| Formula | Symmetry | Theory | D(E) averaged from about 0.2 eV below to about 0.2 eV above EF [states/eV per atom] |
|---|---|---|---|
| Ta8In | I4/mmm | DFT (PBEsol) | 0.960 |